Calculated properties

aqueous-phase Hf–O bond breaking by H3PO4 in the Hf(OH)3-OTi(OH)3 cluster modelling doped or mixed-composition HfO2, pathway with the entering group first bound to the metal, at 1 M etchant with 3 more explicit waters; LC-ωPBE-D3(BJ)/SMD//B3LYP-D4 (remark: this method missed its lab check; the metal has fewer neighbors than in many solids, so may react far more easily than its film; the metal may hold too few waters; ωB97M-V's barriers on metals are below measured ones; forms with a further bridge, which can be much lower, were left out); ΔG‡ at 25 °C (maximum rise in G from the reactants or any prior minimum): 63.6 kJ/mol; base-10 logarithm of the per-bond Eyring rate in s⁻¹ at 25 °C and an etchant concentration of 1 mol L⁻¹: 1.7
Mo3Al [Pm-3n], Pt on Al's site; optB86b-vdW on r2SCAN geometries (remark: not checked against measurements); defect formation energy of dissolved Pt, chemical potentials fixed by bulk Pt and bulk Al: 0.60 eV
the reaction RhCl(PF3)2* + Si* → Rh(PF3)2* + SiCl* on Rh(211); harmonic transition-state theory on r2SCAN+rVV10//rev-vdW-DF2 (remark: the same calculation in rev-vdW-DF2 missed its lab check on barriers; a bond is so stretched that an adsorbate may be little more than its pieces; a lower path, on which other bonds change too, may exist; the barrier may be far too high, as the path may not begin at the reactant's lowest pose; the slab's lower magnetic state isn't used); log10 k_fwd (s⁻¹ per site, unit coverages) at 200 °C: -6.0; log10 k_fwd (s⁻¹ per site, unit coverages) at 300 °C: -2.8; log10 k_fwd (s⁻¹ per site, unit coverages) at 400 °C: -0.5
ordered Hf0.5Zr0.5O2 [Pc, monoclinic], nearest-neighbor Mg_Hf–Si_Hf pair, polar orthorhombic, layer-by-layer Hf/Zr ordering on (001), defect charge -2; r²SCAN (remark: such values missed their lab check); initial-state O 1s core-level shift ΔEB with respect to the perfect crystal for the atom at 1.0 Å from the defect centre: -0.06 eV; initial-state O 1s core-level shift ΔEB with respect to the perfect crystal for the atom at 1.6 Å from the defect centre: 0.50 eV; O 1s core-electron binding energy shift ΔCEBE referenced to defect-free bulk (initial-state model, mean of 2 atoms at a distance of 2.2 Å from the defect centre): 0.49 eV; initial-state O 1s core-level shift ΔEB with respect to the perfect crystal for the atom at 2.6 Å from the defect centre: -0.73 eV; initial-state O 1s core-level shift ΔEB with respect to the perfect crystal for the atom at 2.9 Å from the defect centre: -0.78 eV; O 1s EB(defective) − EB(pristine), initial state only, single atom, 3rd highest value of 3 kinds of site at 3.2 Å from the defect centre: -0.85 eV
amorphous In-Ga-Zn oxide (In:Ga:Zn = 10:1:1), O atom (neighbours In at 2.04 Å (which has 5 O), In at 2.11 Å (5 O), In at 2.14 Å (5 O); 2.62 Å from the defect) at an O vacancy (charge +2; the missing O was bonded to 4 In; nearest metals In at 2.1 Å, In at 2.4 Å, In at 2.4 Å, In at 2.7 Å and In at 3.6 Å); r2SCAN with half a core hole (remark: such values missed their lab check; a learned potential made the glass); defect-induced shift of the same atom's O K-edge onset: -0.30 eV; O K-edge NEXAFS centroid shift referenced to the same atom without the defect: -0.02 eV
Ge (Fd-3m) with Zn on 0.781% of the Ge sites (3.4×10²⁰ cm⁻³), periodic array of neutral dopants, at the undoped r2SCAN lattice, no spin-orbit coupling, conduction band edge taken at L; LAK on r2SCAN geometries (remark: the same calculation in HSE06 missed its lab check); computed energy gap change due to doping, between the band edges of host character: -0.104 eV
Langmuir–Hinshelwood step BH3* + Cl* → BH2* + HCl* on the (0001) surface of Ru precovered with 5.9 Cl per nm², slab area 1.02 × 10⁻¹⁴ cm² per cell; harmonic transition-state theory on rev-vdW-DF2 (remark: this method missed its lab check on clean surfaces' barriers); log10 k_fwd (s⁻¹ per site, unit coverages) at 200 °C: -4.5; log10 k_fwd (s⁻¹ per site, unit coverages) at 300 °C: -1.4; log10 k_fwd (s⁻¹ per site, unit coverages) at 400 °C: 0.7; log10 of the reverse rate constant in s⁻¹ at 300 °C, per site at unit coverages: 4.1
amorphous WO3 network, reaction W-O + H2S → W-SH + H-O of one molecule with one W-O bond, molecule alongside, prior to cleavage of one 1.94 Å bond chosen for its low-lying saddle point, between the attacked W (bonded to 5 O) and the leaving O (bonded to 2 W, angle at O 105°); r2SCAN+rVV10 (remark: a learned potential made the glass; other bonds change too; its cells are open ones, with large voids); W(attacked)–O(leaving) distance: 1.97 Å; W–S distance (attacked atom to the molecule's S): 2.70 Å; distance between the S of the molecule and the transferred H: 1.35 Å; r(leaving O···transferred H): 2.79 Å
O-vacancy defect near the interface of an amorphous Al2O3 film on amorphous SiO2, a-Al2O3 side of interface 2, d = 0.5 Å; r²SCAN (remark: one site in one model; includes a wider rearrangement of the stack; a lower structure may be missing; the same calculation in HSE06 missed its lab check); thermodynamic transition level ε(+2/0) relative to the valence band maximum of amorphous Al2O3: 2.62 eV
Ru(EtCp)2 adsorbed on θ-TaN(0001), with a full layer of NH in the places of the next N, molecularly adsorbed at 1.12 per nm²; vdW-DF2 (remark: not checked against measurements; an idealized termination); adsorbate binding energy Eb (more negative = stronger binding): -0.95 eV
restructured form of adsorbate-free C54-TiSi2(001) after adsorbing 5.1 F per nm², reaction 1/2 F2(g) → F(surface), periodic surface cell, 1.57 nm² in area; rev-vdW-DF2//r2SCAN+rVV10 (remark: not checked against measurements; a rebuilt layer, which a real surface needn't reach); mean ΔE_rxn from zero up to this coverage: -4.45 eV; average reaction energy from 3.8 per nm² to this coverage: -4.40 eV
ZnF2 (110) with one ZnF2 unit added, reaction Zn* + 2 F* + 2 CH3OH(g) → Zn(OCH3)2(g) + 2 HF(g) at the added Zn atom (originally bonded to 5 F), periodic surface cell, 1.65 nm² in area; rev-vdW-DF2//r2SCAN+rVV10 (remark: r2SCAN+rVV10 missed its lab check on which materials etch); overall reaction energy, normalised to the number of atoms removed: 2.50 eV
amorphous ternary oxide containing indium and zinc in a mole ratio of 5 to 1, O atom (bonded to 2 In and 2 Zn; to 1 In and 2 Zn without the defect; 3.92 Å from the defect) at an O vacancy (charge +2; the missing O was bonded to 4 In; nearest metals In at 1.8 Å, In at 2.4 Å, In at 2.9 Å, In at 3.0 Å and Zn at 3.2 Å); r²SCAN (remark: such values missed their lab check; a learned potential made the glass); nuclear quadrupole coupling constant C_Q of ¹⁷O: -2.01 MHz; quadrupole asymmetry parameter η: 0.69
BaZrO3 (perovskite, 8 f.u. cell, 1 Ga in place of Zr, 1 F in place of O), stress-free P4 cell, most stable ordering found, pseudocubic frame with a ≤ b ≤ c; r2SCAN+rVV10 (remark: this method missed its lab check; functionals disagree on whether it's polar); soft TO mode frequency for E ∥ a: 119 cm-1; frequency of the b-polarised soft phonon: 119 cm-1; soft-mode frequency along the c axis: 115 cm-1; fraction of the a-axis ionic permittivity due to the soft mode: 0.29; soft-mode fraction of the ionic dielectric constant along b: 0.29; soft-mode fraction of the ionic dielectric tensor component ε_ion,cc: 0.46
corundum (Al2O3), nearest-neighbor Ga_Al–N_O pair, charge 0, spin 1/2, about C1 symmetry, nucleus: O with 4 Al at 1.87 to 2.02 Å, 2.66 Å from the atom with the most spin; PBEsol on HSE06 geometries; ¹⁷O isotropic hyperfine coupling constant: -11.5 MHz; anisotropic ¹⁷O hyperfine coupling constant b (A∥ = a + 2b): -9.44 MHz; CQ(¹⁷O): 2.27 MHz; integrated spin magnetization in the atom's Voronoi volume: 0.057 electrons
hydroxylated (001) surface of monoclinic HfO2 with 7.6 bridging OH groups per nm², band of the antisymmetric Hf-O stretch of OH bonded to two Hf (mixed with the symmetric Hf-O stretch of OH bonded to two Hf; Hf-O stretch of OH bonded to two Hf; 2 modes per cell) at the reacting site after the step O-H* + O-HfCl3* → (O)2HfCl2* + HCl (earlier: HfCl4 binds at O-H and loses Cl as HCl; one surface proton had also moved), computational cell 1.1 nm² in area; rev-vdW-DF2 (remark: the product may have lower forms); average length of the bonds undergoing the stretching vibration: 2.142 Å
amorphous ternary oxide containing indium and zinc in a mole ratio of 1 to 1, In atom (with a share of the trapped electrons; neighbours O at 2.13, 2.18, 2.22, 2.25 and 2.62 Å; nearest metal Zn at 2.74 Å; 1.96 Å from the defect) at an O vacancy (charge 0; the missing O was bonded to 3 In and 1 Zn; nearest metals Zn at 1.6 Å, In at 2.0 Å, In at 2.0 Å, In at 2.9 Å and In at 3.1 Å); HSE06 on r2SCAN geometries (remark: such values missed their lab check, which had only other elements; a learned potential made the glass); ¹¹⁵In quadrupolar coupling constant C_Q: 258 MHz; quadrupole asymmetry parameter η: 0.67
amorphous GeS2, reaction Ge-S + HCl → Ge-Cl + H-S of one molecule with one Ge-S bond, at the bond with the lowest transition state found; PBE0-D3(BJ) on r2SCAN+rVV10 geometries (remark: barely checked against measurements; a learned potential made the glass; probably about 0.2 eV too low, to judge by coupled cluster on molecules; the molecule may have easier ways to react; the attacked bond doesn't fully break); energy barrier relative to the most stable pre-reaction complex at the bond: 0.11 eV
GaN(10-10):NH2,H (one NH2 per top Ga, one H per top N) + 8.1 HF nm⁻², periodic surface cell, 0.99 nm² in area; r2SCAN+rVV10; mean QTAIM (Bader) atomic charge in the starting surface, surface N subsequently bonded to 1 added H: -1.31 e; average Bader charge on surface N atoms with 1 added H, after surface modification: -1.27 e
o-Hf0.5Zr0.5O2(100)/a-SiO2 heterostructure, O atom (bonded to 1 Si at 1.62 Å, 1 Hf at 2.10 Å and 1 Zr at 2.42 Å; 3.1 Å from the defect's centre; at the interface) at an O vacancy with added 2 H (charge 0; 0.9 Å into the orthorhombic Hf0.5Zr0.5O2 from the interface) in a stack; HSE06 ΔSCF (remark: atoms' shifts narrowly missed their lab check; one small model of the interface; the alloy is an ordered stand-in); O 1s binding-energy shift relative to the defect-free orthorhombic Hf0.5Zr0.5O2 mean line: 0.18 eV
one Ni adatom at the A step of Cu(111), the step with a square microfacet; transition-state theory on r2SCAN+rVV10 (remark: this method missed its lab check on barriers; the prefactor is assumed, and may be tenfold off); exchange-mediated step-descent rate per path, 25 °C: 2.3e+06 s⁻¹; exchange-mediated step-descent rate per path, 100 °C: 3.6e+07 s⁻¹; exchange-mediated step-descent rate per path, 250 °C: 8.5e+08 s⁻¹; exchange-mediated step-descent rate per path, 400 °C: 4.9e+09 s⁻¹
ZrSiO4 [I41/amd, tetragonal], nearest-neighbor P_Si–H_i pair, charge -2, atom: P with 1 H at 1.38 Å, 3 O at 1.66 to 1.81 Å and 1 Si at 2.48 Å, part of the defect; HSE06 ΔSCF on r2SCAN geometries (remark: such values missed their lab check, which had only other elements); P 2p BE shift referenced to the phosphorus-on-silicon defect with charge +1: -4.26 eV
Sn2 supported on 4H-SiC(0001) with one H bonded to every surface Si atom, lowest-energy structure found, unreacted with the surface; rev-vdW-DF2 (remark: the same calculation in r2SCAN+rVV10 missed its lab check; the program warned about an electronic state); cluster binding energy per atom with respect to atoms in vacuum (> 0 if bound): 1.48 eV
ordered Ga0.25Al0.75P [P-43m, cubic], Fe_i defect, alloy with ordered site occupancies; DD-RSH-CAM (remark: this charge state isn't settled); nearest-neighbour distance dNN of Fe (neighbour: P), charge +2: 2.39 Å; nearest-neighbour distance dNN of Fe (neighbour: P), charge +1: 2.37 Å; nearest-neighbour distance dNN of Fe (neighbour: Al), charge 0: 2.51 Å